{"formula": "YNiAl2", "sg": "No. 63", "xc": "r²SCAN", "G-modulus [GPa]": 64.2, "Young modulus [GPa]": 158}